Calculated properties

| crystal | symmetry | system | method | calculated Eg^dir [eV] |
|---|---|---|---|---|
| BeCd2SeTe2 | Imm2 | (010) surface, 8.5 Å film | HSE06 | 2.020 |
| ordered PbSn₂S₁.₅Se₁.₅ | P2/m | (110) surface, film 7.2 angstroms in thickness | HSEsol | 0.964 |